{"formula": "La2NiZn", "sg": "Amm2", "xc": "HSE06", "lowest optical phonon at the zone centre (negative if imaginary) [cm⁻¹]": 39.43}
{"formula": "monoclinic VTi2Se4Te2", "sg": "C2/m, no. 12", "xc": "rVV10", "energy of formation [eV per atom]": -0.78}
{"formula": "tetragonal Pb4CdS3Se2", "sg": "I4mm, no. 107", "xc": "r²SCAN", "lattice constant a [Å]": 4.236, "lattice constant c [Å]": 29.73, "density [g/cm³]": 7.442, "mean distance to the nearest neighbour [Å]": 2.821}
{"formula": "trigonal sodium calcium lanthanum bromide NaCaLaBr6", "sg": "P3, no. 143", "xc": "r²SCAN", "static permittivity": 11.5}
{"formula": "tetragonal zirconium nickel germanide Zr4NiGe", "sg": "I422, no. 97", "xc": "HSEsol", "density of states within about 0.2 eV of the Fermi level [states/eV per atom]": 0.852}
{"formula": "PbSe", "sg": "P63mc", "xc": "PET-OMat-S (machine-learned potential)", "remark": "doubtful: it includes the strain energy of another functional's geometry", "energy of formation [eV per atom]": -0.37, "experimental value": "PbSe (Fm-3m): formation enthalpy -102.9 kJ/mol (298 K)"}
{"formula": "trigonal HgBe7S5Se3", "sg": "P3m1, no. 156", "xc": "HSE06", "energy of formation [eV per atom]": -0.91}
{"formula": "rhombohedral Ga3BP4", "sg": "R3m, no. 160", "xc": "GGA-PBEsol", "mean electron mass [electron masses]": 0.25}
{"formula": "1T-vanadium diselenide", "case": "uniaxial [0001] strain of +2%", "xc": "LDA", "remark": "doubtful", "lowest optical phonon at the zone centre (negative if imaginary) [cm⁻¹]": 152.1}
{"formula": "orthorhombic SnGe3O8", "sg": "Immm, no. 71", "xc": "r2SCAN+D3(BJ)", "remark": "doubtful: it includes the strain energy of another functional's geometry", "energy of formation [eV per atom]": -1.84}
{"formula": "half-Heusler TiIrAs", "xc": "GGA-PBEsol", "remark": "doubtful", "mean electronic relative permittivity": 18.95, "long-wavelength refractive index (mean over directions)": 4.353}
{"formula": "cubic intermetallic MgLaCu2", "sg": "Fm-3m, no. 225", "case": "(111) plane strained biaxially by +1.2%", "xc": "r²SCAN", "remark": "without LO-TO splitting", "top optical phonon [cm⁻¹]": 229}